DFT results

## LiNiCoF6 (P42nm, tetragonal)
r2SCAN+U results
largest longitudinal piezoelectric strain coefficient: 0.8 pC/N
largest longitudinal piezoelectric stress coefficient: 0.14 C/m²
largest transverse coefficient e31,f of a clamped film: 0.03 C/m²
hydrostatic piezoelectric coefficient: 0.9 pC/N
least principal strain coefficient in a field along the polar axis: 0.0 pC/N
largest piezoelectric shear coefficient: 0.6 pC/N

## MgMnTe2 (I-42d)
r²SCAN results
largest longitudinal piezoelectric strain coefficient: 2.3 pC/N
largest longitudinal piezoelectric stress coefficient: 0.08 C/m²
largest transverse coefficient e31,f of a clamped film: 0.09 C/m²
hydrostatic piezoelectric coefficient: 0.0 pC/N
largest piezoelectric shear coefficient: 4.9 pC/N

## PaV3O6 (R3, rhombohedral)
r²SCAN results
largest longitudinal piezoelectric strain coefficient: 4.3 pC/N
largest longitudinal piezoelectric stress coefficient: 0.69 C/m²
largest transverse coefficient e31,f of a clamped film: 0.98 C/m²
hydrostatic piezoelectric coefficient: 4.3 pC/N
least principal strain coefficient in a field along the polar axis: -2.9 pC/N
largest piezoelectric shear coefficient: 8.2 pC/N

## Li4FeSbO6 (C2)
r2SCAN+U results
largest longitudinal piezoelectric strain coefficient: 1.2 pC/N
largest longitudinal piezoelectric stress coefficient: 0.13 C/m²
largest transverse coefficient e31,f of a clamped film: 0.15 C/m²
hydrostatic piezoelectric coefficient: 0.2 pC/N
least principal strain coefficient in a field along the polar axis: -0.6 pC/N
largest piezoelectric shear coefficient: 4.1 pC/N

## Na2LiMn(CO3)(PO4) (P1)
r2SCAN+U results
largest longitudinal piezoelectric strain coefficient: 8.1 pC/N
largest longitudinal piezoelectric stress coefficient: 0.40 C/m²
largest transverse coefficient e31,f of a clamped film: 0.39 C/m²
hydrostatic piezoelectric coefficient: 4.5 pC/N

## SrLaFeSnO6 (Pc, monoclinic)
r2SCAN+U results
largest longitudinal piezoelectric strain coefficient: 1.9 pC/N
largest longitudinal piezoelectric stress coefficient: 0.40 C/m²
largest transverse coefficient e31,f of a clamped film: 0.32 C/m²
hydrostatic piezoelectric coefficient: 0.8 pC/N
largest piezoelectric shear coefficient: 2.79 pC/N

## Ni2FeSbO6 (R3, rhombohedral)
r2SCAN+U results
largest longitudinal piezoelectric strain coefficient: 3.1 pC/N
largest longitudinal piezoelectric stress coefficient: 0.63 C/m²
largest transverse coefficient e31,f of a clamped film: 0.55 C/m²
hydrostatic piezoelectric coefficient: 0.8 pC/N
least principal strain coefficient in a field along the polar axis: 0.19 pC/N
largest piezoelectric shear coefficient: 6.2 pC/N

## MnGa2Se4 (I-4)
r2SCAN+rVV10 results
largest longitudinal piezoelectric strain coefficient: 1.7 pC/N
largest longitudinal piezoelectric stress coefficient: 0.10 C/m²
largest transverse coefficient e31,f of a clamped film: 0.13 C/m²
hydrostatic piezoelectric coefficient: 0.0 pC/N
largest piezoelectric shear coefficient: 5.0 pC/N

## Cr3MoO6 (R3)
r2SCAN+U results
largest longitudinal piezoelectric strain coefficient: 1.3 pC/N
largest longitudinal piezoelectric stress coefficient: 0.35 C/m²
largest transverse coefficient e31,f of a clamped film: 0.16 C/m²
hydrostatic piezoelectric coefficient: 0.9 pC/N
least principal strain coefficient in a field along the polar axis: -0.2 pC/N
largest piezoelectric shear coefficient: 1.8 pC/N

## ZnMnFe4O8 (F-43m, cubic)
r2SCAN+U results
largest longitudinal piezoelectric strain coefficient: 0.9 pC/N
largest longitudinal piezoelectric stress coefficient: 0.15 C/m²
largest transverse coefficient e31,f of a clamped film: 0.14 C/m²
hydrostatic piezoelectric coefficient: 0.0 pC/N
largest piezoelectric shear coefficient: 1.5 pC/N

## Mg3MnTe4 (P-4m2, tetragonal)
r²SCAN results
largest longitudinal piezoelectric strain coefficient: 3.1 pC/N
largest longitudinal piezoelectric stress coefficient: 0.12 C/m²
largest transverse coefficient e31,f of a clamped film: 0.11 C/m²
hydrostatic piezoelectric coefficient: 0.0 pC/N
largest piezoelectric shear coefficient: 5.68 pC/N

## rhombohedral BiFeO3
r2SCAN+U results
largest longitudinal piezoelectric strain coefficient: 86.3 pC/N
largest longitudinal piezoelectric stress coefficient: 4.97 C/m²
largest transverse coefficient e31,f of a clamped film: 5.82 C/m²
hydrostatic piezoelectric coefficient: 27.9 pC/N
least principal strain coefficient in a field along the polar axis: 5.4 pC/N
largest piezoelectric shear coefficient: 166.72 pC/N

## Ag2MnGeSe4 (I-4, tetragonal)
r²SCAN results
largest longitudinal piezoelectric strain coefficient: 6.9 pC/N
largest longitudinal piezoelectric stress coefficient: 0.24 C/m²
largest transverse coefficient e31,f of a clamped film: 0.32 C/m²
hydrostatic piezoelectric coefficient: 0.0 pC/N
largest piezoelectric shear coefficient: 17.0 pC/N

## V3MoO6 (R3, rhombohedral)
r2SCAN+U results
largest longitudinal piezoelectric strain coefficient: 2.4 pC/N
largest longitudinal piezoelectric stress coefficient: 0.60 C/m²
largest transverse coefficient e31,f of a clamped film: 1.23 C/m²
hydrostatic piezoelectric coefficient: 2.3 pC/N
least principal strain coefficient in a field along the polar axis: 0.5 pC/N
largest piezoelectric shear coefficient: 17.4 pC/N

## Li2MnSnSe4 (I-4, tetragonal)
r²SCAN results
largest longitudinal piezoelectric strain coefficient: 3.4 pC/N
largest longitudinal piezoelectric stress coefficient: 0.13 C/m²
largest transverse coefficient e31,f of a clamped film: 0.13 C/m²
hydrostatic piezoelectric coefficient: 0.0 pC/N
largest piezoelectric shear coefficient: 7.27 pC/N